- TaMg2LiN3F (Amm2): DFT (r2SCAN) heat of formation -1.70 eV/atom
- Nb2MoO8 (niobium molybdenum oxide) (P21/c): r2SCAN+rVV10 heat of formation -2.58 eV/atom